DFT results

r²SCAN+U+rVV10 run on MnGe2I6 (P-31m) finished: mass density = 5.06 g/cm^3, energy relative to competing phases = 1 meV atom⁻¹
r²SCAN+rVV10 run on TlPt2Se3 (P-3m1) finished: mass density = 10.00 g/cm^3, energy relative to competing phases = -63 meV atom⁻¹, E_coh = 4.28 eV per atom
r²SCAN+rVV10 run on defect chalcopyrite mercury indium selenide finished: mass density = 6.20 g/cm^3, energy relative to competing phases = -22 meV atom⁻¹, E_coh = 2.98 eV per atom; vs lab value: density = 6.3 g/cm³ (defect chalcopyrite)
r²SCAN+rVV10 run on stannite CuZn2GaSe4 (I-42m) finished: mass density = 5.47 g/cm^3, energy relative to competing phases = 4 meV atom⁻¹, E_coh = 3.35 eV per atom
r²SCAN run on PbSrGeO5 (No. 2) finished: mass density = 6.47 g/cm^3, E_coh = 4.79 eV per atom
r²SCAN run on TiSc2O5 (No. 36) finished: mass density = 3.63 g/cm^3, energy relative to competing phases = -6 meV atom⁻¹, E_coh = 7.02 eV per atom
r²SCAN+rVV10 run on IrNi2 (No. 63) finished: mass density = 14.56 g/cm^3, energy relative to competing phases = 50 meV atom⁻¹, E_coh = 5.77 eV per atom, DOS(EF) = 1.29 per eV per atom
r²SCAN run on NiGeTeO6 (No. 102) finished: mass density = 6.40 g/cm^3, energy relative to competing phases = -6 meV atom⁻¹, E_coh = 4.45 eV per atom